Calculated properties

compound; space group; system; theory; WF [eV]
Ta4GeSi; -; (101) film, about 8 Å thick, with Pd for the outermost Ge; HSE12s+SOC; 4.29
(001) Sc2Ge surface; P4/nmm, no. 129; 22.3 Å film; PBEsol; 3.11